When InAlSe3 (R32) is calculated with DFT (LDA), the elastic constant C44 is 22.72 GPa, the highest zone-centre vibration of the computed cell is 296.1 cm⁻¹, the Poisson's ratio (Hill average) is 0.334, the longitudinal speed of sound in a polycrystal is 4.474 km/s, the transverse speed of sound in a polycrystal is 2.232 km/s and the elastic Debye temperature is 264.2 K.
When tetragonal In2Te5 (#87) is calculated with PET-OMat-S (machine-learned potential), the elastic constant C44 is 16.22 GPa, the highest zone-centre vibration of the computed cell is 178.7 cm⁻¹, the Poisson's ratio (Hill average) is 0.138, the longitudinal speed of sound in a polycrystal is 2.470 km/s, the transverse speed of sound in a polycrystal is 1.601 km/s and the elastic Debye temperature is 157.0 K.
We ran PET-MAD-S 1.6 (machine-learned potential) on trigonal ScInAlN3 (#156) and found that its elastic constant C44 is 123.5 GPa.
We ran PET-OMat-S (machine-learned potential) on rhombohedral Ge9Si (#160) and found that its elastic constant C44 is 39.64 GPa.
We ran MACE-MPA-0 (machine-learned potential) on tetragonal LaSiGeNbO8 (#119) and found that its elastic constant C44 is 14.84 GPa, its highest zone-centre vibration of the computed cell is 830.0 cm⁻¹, its energy of mixing from LaSi2NbO8 and LaGe2NbO8 in the I-4m2 structure is 5.708 meV/atom, its Poisson's ratio (Hill average) is 0.385, its longitudinal speed of sound in a polycrystal is 6.260 km/s and its transverse speed of sound in a polycrystal is 2.712 km/s.
We ran SevenNet-0 (machine-learned potential) on LaGdO2S (P3m1) and found that its elastic constant C44 is 57.16 GPa and its Poisson's ratio (Hill average) is 0.297.
We ran MACE-MPA-0 (machine-learned potential) on rhombohedral CsRbH2 (#166) and found that its elastic constant C44 is 10.58 GPa.
When trigonal In2AlAs2Sb (#156) is calculated with DFT-PBEsol, the elastic constant C44 is 23.88 GPa, the Poisson's ratio (Hill average) is 0.297, the Vickers hardness (empirical estimate) is 3.891 GPa, the longitudinal speed of sound in a polycrystal is 4.154 km/s, the transverse speed of sound in a polycrystal is 2.233 km/s and the elastic Debye temperature is 243.6 K.
We ran DFT-PBEsol on trigonal Ga3PAsSb (#156) (remark: doubtful) and found that its elastic constant C44 is 34.11 GPa, its Poisson's ratio (Hill average) is 0.263, its Vickers hardness (empirical estimate) is 5.548 GPa, its longitudinal speed of sound in a polycrystal is 4.731 km/s, its transverse speed of sound in a polycrystal is 2.683 km/s and its elastic Debye temperature is 309.2 K.
When rhombohedral In3GaAlAs5 (#160) is calculated with DFT-PBEsol, the elastic constant C44 is 27.13 GPa, the Poisson's ratio (Hill average) is 0.284, the Vickers hardness (empirical estimate) is 4.593 GPa, the longitudinal speed of sound in a polycrystal is 4.400 km/s, the transverse speed of sound in a polycrystal is 2.417 km/s and the elastic Debye temperature is 270.7 K.
When tetragonal HfTi4N5 (#87) is calculated with PET-OMat-S (machine-learned potential), the elastic constant C44 is 128.4 GPa, the Poisson's ratio (Hill average) is 0.266, the longitudinal speed of sound in a polycrystal is 7.962 km/s, the transverse speed of sound in a polycrystal is 4.493 km/s and the elastic Debye temperature is 688.4 K.
We ran SevenNet-l3i5 (machine-learned potential) on rhombohedral MgRuN2 (#160) and found that its elastic constant C44 is 14.50 GPa, its Poisson's ratio (Hill average) is 0.424, its longitudinal speed of sound in a polycrystal is 5.834 km/s, its transverse speed of sound in a polycrystal is 2.114 km/s and its elastic Debye temperature is 306.4 K.
When ScZnInO4 (R3m) is calculated with MACE-MPA-0 (machine-learned potential), the elastic constant C44 is 48.34 GPa, the Poisson's ratio (Hill average) is 0.335, the longitudinal speed of sound in a polycrystal is 6.202 km/s, the transverse speed of sound in a polycrystal is 3.092 km/s and the elastic Debye temperature is 438.2 K.
When rhombohedral SnAl2GeO6 (#146) is calculated with SevenNet-0 (machine-learned potential), the elastic constant C44 is 48.77 GPa, the highest zone-centre vibration of the computed cell is 725.9 cm⁻¹, the Poisson's ratio (Hill average) is 0.320, the longitudinal speed of sound in a polycrystal is 6.720 km/s, the transverse speed of sound in a polycrystal is 3.457 km/s and the elastic Debye temperature is 526.5 K.
When tetragonal Sc2BiO4Cl (#123) is calculated with MACE-MPA-0 (machine-learned potential), the elastic constant C44 is 10.68 GPa.
When trigonal Ta2NbC3 (#164) is calculated with PET-MAD-S 1.6 (machine-learned potential), the elastic constant C44 is 194.5 GPa.
We ran SevenNet-l3i5 (machine-learned potential) on tetragonal SrCaMo2O8 (#82) and found that its elastic constant C44 is 25.36 GPa, its highest zone-centre vibration of the computed cell is 846.4 cm⁻¹, its Poisson's ratio (Hill average) is 0.314, its longitudinal speed of sound in a polycrystal is 4.909 km/s, its transverse speed of sound in a polycrystal is 2.558 km/s and its elastic Debye temperature is 349.9 K.
We ran SevenNet-l3i5 (machine-learned potential) on rhombohedral Hf4TiC5 (#166) and found that its elastic constant C44 is 187.1 GPa and its Poisson's ratio (Hill average) is 0.209.
We ran PET-OMAD-S+D3(BJ) (machine-learned potential) on MgZn2S2Se (P3m1) and found that its elastic constant C44 is 17.25 GPa.
When ScAlInGaO6 (R3) is calculated with DFT-PBEsol, the elastic constant C44 is 87.23 GPa, the highest zone-centre vibration of the computed cell is 668.5 cm⁻¹, the energy of mixing from Sc2InGaO6 and Al2InGaO6 in the R3 structure is -2.493 meV/atom, the Poisson's ratio (Hill average) is 0.304, the longitudinal speed of sound in a polycrystal is 7.576 km/s and the transverse speed of sound in a polycrystal is 4.023 km/s.
When tetragonal In4AlP4Sb (#82) is calculated with MACE-MPA-0 (machine-learned potential), the elastic constant C44 is 39.57 GPa.
When V2RuFe (P4/mmm) is calculated with SevenNet-l3i5 (machine-learned potential), the elastic constant C44 is 41.53 GPa, the Poisson's ratio (Hill average) is 0.410, the longitudinal speed of sound in a polycrystal is 6.397 km/s, the transverse speed of sound in a polycrystal is 2.498 km/s and the elastic Debye temperature is 360.8 K.
When CsRbBr2 (P4/mmm) is calculated with DFT-r2SCAN, the elastic constant C44 is 7.26 GPa, the Poisson's ratio (Hill average) is 0.258, the longitudinal speed of sound in a polycrystal is 2.627 km/s, the transverse speed of sound in a polycrystal is 1.500 km/s and the elastic Debye temperature is 147.9 K.
We ran MACE-MPA-0+D3(BJ) (machine-learned potential) on hexagonal Ga2SSe (#187) and found that its elastic constant C44 is 11.38 GPa and its Poisson's ratio (Hill average) is 0.262.